Calculated properties

Zn2Sb2O7 (#15) by DFT (r2SCAN) => formation energy -1.44 eV per atom
Na3Ba7Ir2 (#65) by DFT (r2SCAN) => formation energy -0.16 eV per atom
CuAlP2S6 (R3) by HSE06+D3 => formation energy -0.55 eV per atom
Rh4Ga3Si (#146) by DFT (r2SCAN) => formation energy -0.70 eV per atom
AuGa3(NO2)4(NO3)16 (#5) by r2SCAN+rVV10 => formation energy -0.40 eV per atom
LaIrGe3 (I4mm) by DFT (r2SCAN) => formation energy -0.77 eV per atom
Th2CN (#166) by r2SCAN+rVV10 => formation energy -1.14 eV per atom
BaAs2 (#7) by r2SCAN+rVV10 => formation energy -0.99 eV per atom